Compound & Symmetry & System & Theory & Result \\
\hline
Ca2Zn2I & P63/mmc & - & DFT (r2SCAN) & electrical resistivity due to phonon scattering at room temperature along the least resistive direction 22.30 μΩ-cm; maximum-to-minimum directional resistivity ratio 32.82; phonon-limited resistivity at 77 K from the Ziman formula (r2SCAN) 6.07 μΩ-cm; temperature coefficient of the phonon-limited resistivity at room temperature in r2SCAN 0.351 % per K; Drude relaxation time at room temperature (r2SCAN) 11.4 fs; unscreened plasma frequency ω$_p$ from the r²SCAN functional 3.62 eV \\
Cu$_2$CaP$_2$ & C2/m & nonmagnetic calculation & DFT (r2SCAN) & theoretical E$_g$ 0.00 eV \\
ScGa3O6 & Pna21 & - & DFT (r2SCAN) & mass density 5.40 g cm⁻³; atomization energy per atom 5.44 eV/atom \\
AlLiSeS & Cc & - & a calculation of effective masses (r²SCAN on HSE06's structure, without spin-orbit coupling) & ⟨m$_h$*⟩ 1.96 m_0; m*$_{DOS}$,e 0.42 m_0; lightest principal electron mass 0.39 m_0; heaviest principal electron mass 0.50 m_0; interband spacing to the next-higher band at the electron band edge 0.49 eV; density of states effective mass of holes m$_{dh}$ 4.24 m_0 \\
CsSnIF2 & Cm & - & DFT (r2SCAN) & net magnetization 0.00 μ_B/atom \\
NbLuSr$_2$O$_6$ & P2$_1$/c & - & Boltzmann equation in r²SCAN & coherence fraction κ$_C$/(κ$_P$ + κ$_C$) at room temperature from r2SCAN BTE calculations 15 %; average lattice thermal conductivity at room temperature (r2SCAN) 3.04 W/(m K); highest-to-lowest directional ratio of lattice thermal conductivity κ$_l$ at room temperature obtained by solving the BTE with r2SCAN force constants 1.06; lattice contribution to the thermal conductivity along the least conducting axis at room temperature, calculated by solving the BTE with the r²SCAN functional 2.98 W/(m K); average frequency-normalised phonon linewidth at room temperature (Boltzmann transport, r2SCAN) 3.2 % \\
Zr$_2$SbN & P6$_3$/mmc & - & r²SCAN+rVV10, for the best-conducting or the mean polarisation & energy ħω_pl of the lowest plasma resonance (highest-conductivity or mean polarisation) 17.32 eV \\
Pt2BeGa2Si & R3m & - & DFT (r2SCAN) & net magnetization 0.00 μ_B/atom \\
ScYSe$_2$ & R-3m & - & DFT (r2SCAN) & theoretical E$_g$ 0.00 eV \\
CuBaTeF & P4/nmm & - & DFT (r2SCAN) & mass density 6.27 g cm⁻³; energy above the lowest-energy combination of other phases -10 meV/atom; atomization energy per atom 4.41 eV/atom \\
Al$_4$Ba$_3$Si & P6$_3$mc & - & time-dependent r²SCAN & energy loss at the strongest EEL peak by time-dependent density functional theory 11.5 eV \\
BiPoI & P-3m1 & - & rev-vdW-DF2 & atomic volume 39.7 Å^3/atom \\